DFT results

| Formula | Space group | Method | Result |
|---|---|---|---|
| VCuAu | P4/nmm | r2SCAN | resistivity–mean free path product along the worst axis 18.3 ×10⁻¹⁶ Ω m² |
| Ge₂AsTe₆ | C2/c | r2SCAN+rVV10 | bulk elastic modulus 36 GPa |